First-principles data

With DFT (r2SCAN), we obtain for a (010) film of BeZnS2 (~12 Å thick ({10-10} of the parent hexagonal lattice), outermost S replaced by Te) an E_vac − E_VBM of 4.44 eV.

Calculations on the (100) surface of Ti8In (I4/mmm) (4.4 Å film) with r2SCAN+D3(BJ)-ATM yield a work function φ of 3.44 eV.

Calculations on a Nb atom occupying a Mo lattice site (next to 8 Mo and 4 Ni) in tetragonal Mo6PtNi (No. 123) (1 out of 24) with r2SCAN+SOC yield a density of electronic states g(E) within roughly 0.4 eV on either side of the Fermi level of 0.872 states/eV per atom.

With PET-OMat-S (machine-learned potential), we obtain for cubic MoCoSi (No. 216) a v_L (polycrystal) of 6.100 km/s, a polycrystalline shear wave velocity of 3.051 km/s and a Debye temperature from elastic constants of 420.6 K.

With r2SCAN+rVV10, we obtain for a sheet of trigonal CoS2O6F2 (No. 147) (2L) a CBM depth below vacuum of 4.63 eV.

Calculations on Ag substituting for Au (site 2 of 3) in YPd4Au3 (Pmma) (1 in 12) with MS0 (remark: doubtful: it includes the strain energy of another functional's geometry) yield an energy of substitution of 0.39 eV.

Calculations on tetragonal CuAl6 (No. 139) with SevenNet-l3i5 (machine-learned potential) yield a volume of 15.6 Å³/atom.

With TM, we obtain for a neutral Te vacancy (next to 1 V and 2 Zr) in a sheet of Zr2VTe6 (27-atom cell) a work function φ of 4.80 eV.

Calculations on tetragonal RbAuS2 (No. 127) with r2SCAN+rVV10 yield a volume of 25.9 Å³/atom.

Calculations on the (11-20) surface of Hf2CN4 (P-3m1) (8.8 Å film) with mTASK yield a CBM depth below vacuum of 1.52 eV.

With PET-MAD-S 1.6 (machine-learned potential), we obtain for cubic Pd13Te3 (No. 227) a formation energy of -0.22 eV atom⁻¹.

With hybrid DFT (HSE06), we obtain for monoclinic ScSeS (001) (No. 12) (15.1 Å thick) a theoretical smallest valence-to-conduction band gap at the same k-point of 2.042 eV.

Calculations on a sheet of monoclinic BiSBr (No. 11) (5L) with rVV10 yield an effective mass of electrons of 0.23 m0.

With WC, we obtain for monoclinic KAuCl2 (100) (No. 12) (4.1 Å thick) a CBM depth below vacuum of 2.22 eV.

Calculations on a Cl atom occupying a S lattice site in hexagonal Sc2S (No. 186) (1 out of 8) with GAM (remark: doubtful: the average over energy may be far from the value at the Fermi level itself, and can even change the other way) yield a density of electronic states g(E) within roughly 0.4 eV on either side of the Fermi level of 0.986 states/eV per atom.

With DFT-PBEsol, we obtain for orthorhombic NbRh (001) (No. 51) (4.8 Å thick) a mean nearest-neighbor separation of 2.640 Å, a distance between the top and bottom atomic planes of the slab of 2.596 Å and a minimum distance between any two atoms of 2.640 Å.

With MACE-MPA-0 (machine-learned potential), we obtain for trigonal Cu2SnP2 (10-11) (No. 164) (5.9 Å thick) a surface energy σ of 0.35 J m-2.

With DFT-PBEsol, we obtain for tetragonal ScRu4Sn6 (No. 121) (remark: without LO-TO splitting) a highest optical phonon frequency at Γ of 280 1/cm.

With DFT (r2SCAN), we obtain for cubic ScHfRuCo (No. 216) (remark: doubtful: the cells may be in different spin or electronic states, so their differences needn't come from the stated change) a cell length a of 6.336 Å.

Calculations on a Pt atom occupying a Cu lattice site in tetragonal Pd5AuCu2 (No. 139) (1 out of 8) with DFT (r2SCAN) yield an energy of substitution of 0.15 eV.

Calculations on a sheet of rhombohedral CrS2 (No. 160) (2L) with DFT (LDA) (remark: doubtful) yield an E_vac − E_VBM of 5.80 eV.

With DFT (r2SCAN), we obtain for TaCo2Al (Fm-3m) a formation energy of -0.51 eV atom⁻¹.

Calculations on a Mn atom occupying an Ir lattice site in rhombohedral Y2Ir3Zn (No. 166) (1 out of 12) with optB88-vdW (remark: doubtful: it includes the strain energy of another functional's geometry) yield an energy of substitution of 0.91 eV.

Calculations on Ag at a substitutional site in Ru (doped with 2.78% silver) with DFT-PBEsol yield a density of electronic states g(E) within roughly 0.4 eV on either side of the Fermi level of 0.786 states/eV per atom.

Calculations on tetragonal Ti2TaSb (110) (No. 123) (9.7 Å thick) with DFT-PBEsol yield a work function φ of 4.34 eV.

Calculations on orthorhombic Y3Ir (100) (No. 62) (3.6 Å thick) with DFT-PBEsol yield a work function φ of 3.00 eV.

With DFT-PBEsol, we obtain for tetragonal CrPdAu2 (No. 123) a magnetization M of 1.03 μ_B/atom.

With WC, we obtain for tetragonal CaScAu4 (101) (No. 123) (13.3 Å thick) a density of electronic states g(E) within roughly 0.2 eV on either side of the Fermi level of 0.505 states/eV per atom.

Calculations on tetragonal Ca3PClBr2 (No. 123) with PBEsol+D3(BJ) yield a G_VRH of 28.88 GPa, a VRH Young's modulus of 71.10 GPa, a C11 of 112.8 GPa, a C12 of 11.99 GPa, a C13 of 10.00 GPa and a C33 of 107.2 GPa.

With DFT (r2SCAN), we obtain for a neutral Fe vacancy (site 1 of 3) in ScFe12 (Immm) (26-atom cell, Fe-rich) a defect formation enthalpy ΔH_f of 1.95 eV.

With PET-OMat-S (machine-learned potential), we obtain for tetragonal V3Mo2Ru (110) (No. 123) (6.4 Å thick) a surface energy σ of 2.71 J m-2.

With hybrid DFT (HSE06), we obtain for a (110) film of BaCaZn (thickness ≈ 11 Å, Eu substituted for the outermost Ba) a theoretical energy band gap of 0.00 eV.